Computed values

| compound | space group | functional | result |
|---|---|---|---|
| CaY4 | I4/m | r2SCAN | maximum ρλ over the transport axes 73.1 ×10⁻¹⁶ Ω m² |
| MgZnPdF6 | P-31c | HSE06 | calculated band-gap energy 4.31 eV |
| MnFeF5 | C2/c, monoclinic | r²SCAN+U | mean atomic volume 13.2 Å³/atom |
| Nb3SiS6 | P6322 | r2SCAN | imaginary part of the dielectric constant due to interband transitions at 3 eV 12; imaginary part of the dielectric constant due to interband transitions at 5 eV 12 |
| KCuI2Br6 | P-1, triclinic | r²SCAN+rVV10 | E(VB) − E(VB−1) 0.06 eV |
| C10H9N3O2 | P21 | r²SCAN+rVV10 | density of states effective mass for electrons 4.6 m₀; effective density of states in the conduction band at 300 K 2.5e+20 cm^-3; energy separation between the two lowest conduction bands 0.00 eV; mh* 4.6 m₀; hole DOS mass mdh 12 m₀; effective density of states in the valence band at 300 K 1e+21 cm^-3 |
| K3CaNp2O9 | P-3m1, trigonal | r2SCAN | Np-site μ_spin magnitude (incl. SOC) 0.46 μ_B |
| Gd3OsAl3Ge2 | P-62m | r2SCAN | dip position in the reflection spectrum 560 nm; reflectance at the local minimum of the reflection spectrum 45 % |
| V6CrPt | Amm2, orthorhombic | r2SCAN | stiffness coefficient c44 98.5 GPa; stiffness coefficient c55 62.7 GPa; stiffness coefficient c66 72.7 GPa |
| YPd2As2 | P4/nmm, tetragonal | r2SCAN | closest Pd–As contact distance 2.41 Å; closest Y–As contact distance 3.11 Å |
| SrYBO4 | P2_1/m, monoclinic | r2SCAN | effective mass of electrons 1.10 m₀ |
| CaUGe2O7 | C2, monoclinic | r²SCAN+U | magnetic moment 0.18 μB/atom |